Simulation summary

Formula; Symmetry; Method; Result
As2Bi3Ca3PS2Se; P1; MACE-MPA-0 (machine-learned potential); "shear modulus (Hill average) 28.77 GPa; Young's modulus (Hill average) 72.10 GPa; highest zone-centre vibration of the computed cell 227.0 cm⁻¹; energy of mixing from Ca3Bi3As2PS3 and Ca3Bi3As2PSe3 in the Cm structure -0.999 meV/atom; Poisson's ratio (Hill average) 0.253; longitudinal speed of sound in a polycrystal 3.942 km/s"
Cd4Se2STe; Cm; Stillinger-Weber (force field); "shear modulus (Hill average) 29.09 GPa; Young's modulus (Hill average) 73.51 GPa; highest zone-centre vibration of the computed cell 347.7 cm⁻¹; energy of mixing from Cd4Se3Te and Cd4S3Te in the Cm structure 3.065 meV/atom; Poisson's ratio (Hill average) 0.264; longitudinal speed of sound in a polycrystal 4.020 km/s"
Sr2GeAs2; P21/c; PET-OMAD-S (machine-learned potential); "shear modulus (Hill average) 25.22 GPa; Young's modulus (Hill average) 62.62 GPa; highest zone-centre vibration of the computed cell 267.8 cm⁻¹; Poisson's ratio (Hill average) 0.241; longitudinal speed of sound in a polycrystal 3.878 km/s; transverse speed of sound in a polycrystal 2.264 km/s"
In2Ga2BAs5; Cm; DFT (PBEsol); "shear modulus (Hill average) 39.00 GPa; Young's modulus (Hill average) 98.44 GPa; Poisson's ratio (Hill average) 0.262; Vickers hardness (empirical estimate) 5.889 GPa; longitudinal speed of sound in a polycrystal 4.661 km/s; transverse speed of sound in a polycrystal 2.647 km/s"
Cd4HgS4Te; Imm2; DFT (PBEsol); "shear modulus (Hill average) 15.98 GPa; Young's modulus (Hill average) 43.78 GPa; Poisson's ratio (Hill average) 0.370; longitudinal speed of sound in a polycrystal 3.696 km/s; transverse speed of sound in a polycrystal 1.679 km/s"
CsKSe; P4/nmm; PET-OMat-S (machine-learned potential); "shear modulus (Hill average) 5.88 GPa; Young's modulus (Hill average) 15.46 GPa; elastic constant C11 23.72 GPa; elastic constant C12 4.96 GPa; elastic constant C13 11.33 GPa; elastic constant C33 22.88 GPa"
AlCu2Pt; I-4m2; SevenNet-l3i5 (machine-learned potential); "shear modulus (Hill average) 39.99 GPa; Young's modulus (Hill average) 110.7 GPa; elastic constant C11 192.4 GPa; elastic constant C12 141.2 GPa; elastic constant C13 142.6 GPa; elastic constant C33 194.1 GPa"
Cu4Pb5Sn3; P-43m; DFT (PBEsol); "shear modulus (Hill average) 13.80 GPa; Young's modulus (Hill average) 38.56 GPa; highest zone-centre vibration of the computed cell 137.6 cm⁻¹; Poisson's ratio (Hill average) 0.397; longitudinal speed of sound in a polycrystal 2.893 km/s; transverse speed of sound in a polycrystal 1.194 km/s"
GaIn4Se2Te3; R-3m; DFT (PBEsol); "shear modulus (Hill average) 19.55 GPa; Young's modulus (Hill average) 52.24 GPa; elastic constant C11 79.02 GPa; elastic constant C12 38.09 GPa; elastic constant C13 42.65 GPa; elastic constant C33 74.42 GPa"
N8Si5Sn; F-43m; PET-OMAD-S+D3(BJ) (machine-learned potential); "shear modulus (Hill average) 186.3 GPa; Young's modulus (Hill average) 456.8 GPa; highest zone-centre vibration of the computed cell 1045 cm⁻¹; energy of mixing from Si3N4 and Sn3N4 in the Fd-3m structure 76.93 meV/atom; Poisson's ratio (Hill average) 0.226; Vickers hardness (empirical estimate) 28.14 GPa"
Sr5O4; I4/m; DFT (PBEsol); "shear modulus (Hill average) 42.83 GPa; Young's modulus (Hill average) 104.8 GPa; elastic constant C11 113.8 GPa; elastic constant C12 34.10 GPa; elastic constant C13 39.04 GPa; elastic constant C33 115.8 GPa"
RbKMg2BiSb; Imm2; DFT (r2SCAN); "shear modulus (Hill average) 13.78 GPa; Young's modulus (Hill average) 34.21 GPa; energy of mixing from RbKMg2Bi2 and RbKMg2Sb2 in the P4mm structure 1.238 meV/atom; Poisson's ratio (Hill average) 0.241; longitudinal speed of sound in a polycrystal 3.139 km/s; transverse speed of sound in a polycrystal 1.833 km/s"